Simulation summary

[r2SCAN with semicore states] a-InZnO (In:Zn = 5:1), O atom (bonded to 1 In and 2 Zn at 1.87 to 2.03 Å), defect-free, quenched sample 6 (remark: such values missed their lab check; a learned potential made the glass): ¹⁷O quadrupole coupling C_Q (eQV_zz/h) = 4.11 MHz
[optB88-vdW//rev-vdW-DF2] HI on η2-CuAl(001) with mixed Al/Cu termination (cell axes ordered b < c < a) (remark: the same calculation in rev-vdW-DF2 missed its lab check on binding energies; some starts fell apart, so it may be short-lived): adsorption free energy in the harmonic approximation at 200 °C and 10 Pa = 0.62 eV, adsorption free energy in the harmonic approximation at 300 °C and 10 Pa = 0.83 eV, adsorption free energy in the harmonic approximation at 400 °C and 10 Pa = 1.04 eV
[r2SCAN with semicore states] amorphous-phase In2O3, In atom (bonded to 6 O at 2.12 to 2.34 Å), defect-free, quenched sample 7 (remark: such values missed their lab check, which had only other elements; a learned potential made the glass): ¹¹⁵In NQCC (C_Q) = 172 MHz
[RPBE+D4] Cl diffusion along the coincidence interface of Cu(111) with two sheets of 2H-MoS2, matched at 19:12 surface cells, rotated by 6.6°, MoS2 strained by -0.2% and -0.2% (remark: the same calculation in r2SCAN missed its lab check; an idealized interface): segregation energy relative to the most stable site in bulk Cu (negative = favourable) = -1.43 eV
[PBEsol on r2SCAN geometries] Ta2N [P-31m], Cr migration by the vacancy mechanism, on Ta's site, paired with a vacancy of Ta, rich limits set by the pure elements or spontaneous vacancies, ignoring other compounds (remark: the same calculation in r2SCAN missed its lab check; diffusion in real samples may be far faster): activation energy for diffusion including vacancy formation in the tantalum-rich limit = 5.57 eV, activation energy for diffusion including vacancy formation in the nitrogen-rich limit = 3.99 eV
[HISS] Si-on-Hf substitutional defect near the amorphous HfO2/amorphous SiO2 heterointerface, 0.3 Å into the amorphous HfO2 from interface 2, at a site bonded to 7 O (remark: one site in one model; a metastable level in HSE06; involves a charge at which the stack's own anions bond to each other; not converged with the cell's size; the same calculation in HSE06 missed its lab check): defect level (+2/+1) above E_V of a-HfO2 = 2.05 eV
[rev-vdW-DF2] CF2CCHCCF on the Al/Cu-terminated (101) facet of the θ phase of CuAl2 (remark: this method missed its lab check): E_ads (negative if bound) = -3.83 eV, formation energy referenced to gas-phase HF, CH4 and H2 = 8.83 eV
[r²SCAN] B diffusion in fcc Cu (bulk) (remark: this method missed its lab check): Q = E_f + E_m (E_f = 0 if no defect must form) = 0.96 eV
[optB88-vdW//rev-vdW-DF2] AlH(CH3)2 adsorbed on Al/Sc-terminated Al3Sc(111) precovered with 2.5 (MeCp) per nm², 2.03 nm² cell (remark: the same calculation in rev-vdW-DF2 missed its lab check on clean surfaces; the surface itself rearranges; the layer rearranges into a higher form than its reference, and a lower one may exist; may include a further rebuilding of the surface): E_ads (negative if bound) = -1.27 eV
[PBEsol on HSE06 geometries] quartz (silica) [P3_221], complex formed by an O self-interstitial and substitutional Zr on the Si site, charge +1, spin 1/2, about C1 symmetry, nucleus: Si with 4 O at 1.60 to 1.63 Å, 4.16 Å from the atom with the most spin (remark: the isotropic part lacks core polarization): isotropic HFCC of ²⁹Si = -0.40 MHz, ²⁹Si dipolar hyperfine coupling T (A∥ = a_iso + 2T) = -0.24 MHz
[rev-vdW-DF2] the reaction CH3CH2I* → CH2CH2I* + H* on Ru(0001) precovered with 1.9 chd per nm², 1.59 nm² cell, chd: 1,3-cyclohexadiene (remark: this method missed its lab check on clean surfaces' barriers; any barrier to entering the layer is left out; only an estimate, as no saddle converged; a reactant or product has no intact minimum; further bonds break past the saddle): transition-state energy referenced to the vapour-phase reactant = -0.28 eV
[DD-PBE0 on r2SCAN geometries] cobalt interstitial in amorphous Hf2Si2O5N2, charge +3, Fermi level at mid-gap, mean over cells' lowest sites (remark: not checked against measurements; a learned potential made the glass; charge or spin leaves the guest in some cells; this method may prefer other sites): solution energy relative to an isolated Co atom = -1.20 eV
[PBEsol on HSE06 geometries] α-Al2O3 [R-3c], Ga on Al's site next to Hf on Al's site, charge 0, spin 1/2, about C3 symmetry, nucleus: Al with 6 O at 1.84 to 1.99 Å, 3.37 Å from the atom with the most spin, mean of 3 alike (remark: this charge is never the stable one; the isotropic part lacks core polarization): isotropic ²⁷Al HFCC = 6.21 MHz, ²⁷Al dipolar hyperfine coupling b (A_∥ = a_iso + 2b) = 0.49 MHz
[HSE06 ΔSCF] a-ZrO2/a-Al2O3 stack, O atom (bonded to 3 Al at 1.81 to 1.83 Å; 2.4 Å from the defect's centre; 3.9 Å into the amorphous Al2O3 from the other interface) at an O vacancy (charge 0; 5.2 Å into the amorphous Al2O3 from the interface) in a stack (remark: atoms' shifts narrowly missed their lab check; one small model of the interface): defect-induced shift in the O 1s binding energy of the same atom = 0.23 eV
[r2SCAN+rVV10] amorphous Si2N2O with 1.7 NH2, 3.4 OH and 3.4 NH per nm², etch step (*O)SiF3 + H2O(g) → *OH + SiF3(OH)(g) (H2O breaking the last Si-O back bond; once the site has reacted with 2 HF; the site also has a dative bond to *NH2), at the Si that starts bonded to F at 1.64, F at 1.64, F at 1.67, N at 1.74 and O at 1.77 Å, whose 1.77 Å bond breaks, 1.18 nm² cell (remark: its edge-sharing tetrahedra may be unusually reactive; one patch of a glass that a learned potential made; one site of one small amorphous model; other bonds change too; the reference surface relaxed to a lower form; the surface is metastable, as it has a lower form): calculated thin-slab band gap including surface states after the reaction step and removal of any gaseous product = 4.27 eV
[LAK on r2SCAN geometries] amorphous phase of In-Ga-Zn-O with 3:2:1 cation stoichiometry, Ga atom (bonded to 4 O at 1.84 to 1.88 Å), defect-free, quenched sample 6 (remark: such values missed their lab check; a learned potential made the glass; the sign means little, as η is near 1): ⁷¹Ga quadrupolar coupling constant C_Q = -13.6 MHz
[ωB97X-D3(BJ)] gaseous WCl5(NMe3)⁺, singlet, cation of: pentachloro(trimethylamine)tungsten: maximum Cl–W–N valence angle = 175 degrees
[DD-r2SCAN] wurtzite gallium nitride, complex formed by substitutional Fe on the Ga site and substitutional B on the Ga site, in its lowest form at each charge (remark: not checked against measurements): charge-state transition level (0/1-) referenced to the VBM = 2.96 eV, pressure coefficient of ε(0/-1) − E_V = 12 meV/GPa, pressure dependence of the (0/-1) level depth below E_C, d(E_C − E_T)/dP = 26 meV/GPa
[RPBE on r2SCAN geometries] Mo3Al [Pm-3n], substitutional Zr on the Mo site, rich limits set by the pure elements or spontaneous vacancies, ignoring other compounds (remark: not checked against measurements): Zr impurity formation energy in the Mo-rich limit, referenced to bulk Zr = 0.25 eV, Zr impurity formation energy in the Al-rich limit, referenced to bulk Zr = -0.06 eV
[r2SCAN ΔSCF on r2SCAN+rVV10 geometries] bare Rh(111), Co atom (bonded to 3 C and Co, and to Rh of the surface) of intact adsorbed dicobalt hexacarbonyl tert-butylacetylene, coverage 1.01 per nm² (remark: not checked against measurements; partly dissociated, with a bond stretched by over 18%; at best metastable, as a reacted form is lower; less sure for a transition metal in a compound): core-level Co 2p3/2 binding-energy shift (relative to Co bonded to 5 C and Co in gaseous CCTBA, after adding the adsorbate-free surface's work function) = -3.03 eV, initial-state part of the Co 2p3/2 shift (relative to Co bonded to 5 C and Co in gaseous CCTBA, after adding the adsorbate-free surface's work function) = -0.79 eV, final-state (screening) part of the Co 2p3/2 shift (relative to Co bonded to 5 C and Co in gaseous CCTBA, after adding the adsorbate-free surface's work function) = -2.24 eV
[r2SCAN+rVV10//rev-vdW-DF2] NH2NH on Ir(211) in the presence of preadsorbed Cp (1.6 × 10¹⁴ cm⁻²), 1.82 nm² cell (remark: the same calculation in rev-vdW-DF2 missed its lab check on clean surfaces): formation energy w.r.t. NH3(g) + H2(g) = 0.28 eV
[harmonic transition-state theory on rev-vdW-DF2] the reaction NH3* + F* → NH2* + HF* on Al-terminated D023-ZrAl3(110) (remark: this method missed its lab check on barriers): 300 °C reverse rate constant per site at unit coverages, log10(k/s⁻¹) = 7.3
[r2SCAN-D4//ωB97X-D3(BJ)] entrance-channel complex for gas-phase formation of Ta(GeH2Br)Br4 from TaBr5 and GeH2 by insertion, singlet (remark: not checked against measurements): H − H(separated reactants) at 298 K = -122.2 kJ/mol
[LAK on r2SCAN geometries] amorphous-phase InGaZnO4, In atom (bonded to 5 O; 3.41 Å from the defect) at an O vacancy holding one H (charge -1; as H on metal; the missing O was bonded to 1 In, 2 Ga and 1 Zn; nearest metals Ga at 1.5 Å, Zn at 1.7 Å, In at 2.4 Å, Ga at 2.5 Å and Ga at 2.9 Å) (remark: such values missed their lab check, which had only other elements; a learned potential made the glass; it may ionize in a larger cell; metals trap two of the electrons, and in HSE06 such forms are almost never as stable as charge +1): ¹¹⁵In NQCC (C_Q) = 271 MHz
[rev-vdW-DF2] reaction SiH2I2* → SiH2I* + I* on Si-terminated IrSi(011) (axes b < a < c) precovered with 5.1 F per nm², 1.57 nm² cell (remark: not checked against measurements; it may split as it lands; a bond is so stretched that an adsorbate may be little more than its pieces; an adsorbed state may be short-lived): reaction energy with each species adsorbed separately = -1.97 eV
[HSE06] beta-gallium oxide [C2/m], complex formed by substitutional Li on the Ga site and substitutional Be on the Ga site, charge 0, spin 1/2, on the Ga site with 4 O at a mean 1.84 Å and the Ga site with 4 O at a mean 1.84 Å, about C1 symmetry, nucleus: Li with 4 O at 1.85 to 2.10 Å, part of the defect, 1.93 Å from the atom with the most spin: ⁷Li principal hyperfine coupling constant of smallest magnitude = 1.99 MHz, ⁷Li A-tensor eigenvalue with the second-largest absolute value = -4.79 MHz, ⁷Li principal hyperfine coupling constant of largest magnitude = -5.76 MHz
[HSE06 on r2SCAN geometries] a-InGaO (In:Ga = 1:2), Ga atom (bonded to 4 O; 3.06 Å from the defect) at an O vacancy holding two H (charge 0; as two H on metals; the missing O was bonded to 1 In and 2 Ga; nearest metals Ga at 2.0 Å, Ga at 2.2 Å, In at 2.3 Å, Ga at 2.8 Å and Ga at 3.5 Å) (remark: such values missed their lab check; a learned potential made the glass): ⁷¹Ga quadrupolar coupling constant C_Q = 21.0 MHz
[PBEsol on HSE06 geometries] carbon [Fd-3m], complex formed by a substitutional Sn impurity and a substitutional N impurity, charge 0, spin 1/2, about Cs symmetry, nucleus: Sn with 1 N at 1.85 Å and 3 C at 1.88 to 1.92 Å, part of the defect, 2.61 Å from the atom with the most spin: atomic spin population (Voronoi partitioning) = 0.008 electrons
[RPBE] Ni_Si substitution at the CSL Σ5 (310)[001] symmetric tilt boundary in CaF2-structured CoSi2, one solute atom per 0.89 nm² (remark: not checked against measurements; the host has moments that may be an artifact; the fracture surfaces are metastable): Rice-Wang strengthening energy per solute atom (positive = strengthening, negative = embrittling), solute in its most stable site on either fracture surface = -0.39 eV
[HSE06//r2SCAN+rVV10] initially unpassivated InP(110) with oxygen adsorbed to an areal density of 2.0 atoms/nm², 1.47 nm² cell (remark: a rebuilt layer, which a real surface needn't reach; r2SCAN+rVV10 missed its lab check on level shifts): E_HOMO of the slab's top half (vs. vacuum level) = -5.63 eV, lowest empty level of the top half of the slab, measured from vacuum = -3.89 eV
[r2SCAN ΔSCF on r2SCAN+rVV10 geometries] dimerized Si(100) (2×1) with a monolayer of F, one on each dimer atom, N atom (bonded to 2 C and Ti, and to Si of the surface) of intact adsorbed Ti(NMe2)4, coverage 0.85 per nm² (remark: its lab check passed, but had no case like this; partly dissociated, with a bond stretched by over 18%; at best metastable, as a reacted form is lower): binding energy E_b of the nitrogen 1s level with respect to the vacuum level of the surface without adsorbates (calibrated to one measured line) = 404.92 eV
[HSE06] HZO [Pc], complex formed by substitutional C on the O site and substitutional C on the O site, polar orthorhombic phase, Hf and Zr in alternate (001) planes, charge -1, spin 1/2, on the O site with 2 Hf and 2 Zr at a mean 2.19 Å and the O site with 2 Hf and 2 Zr at a mean 2.19 Å, about C1 symmetry (remark: this charge is never the stable one): combined contribution of all carbon atoms to the net spin magnetisation = 0.61 electrons, combined contribution of all hafnium atoms to the net spin magnetisation = 0.24 electrons, combined contribution of all oxygen atoms to the net spin magnetisation = 0.13 electrons, combined contribution of all zirconium atoms to the net spin magnetisation = 0.01 electrons